DFT results

| formula | symmetry | method | remark | near-E$_F$ spin polarization [%] |
|---|---|---|---|---|
| CoPt | No. 221 | DFT-PBEsol | doubtful | -81.75 |
| ReV<sub>2</sub>WS<sub>8</sub> | #187 | PBE+D3(BJ) | - | -6.61 |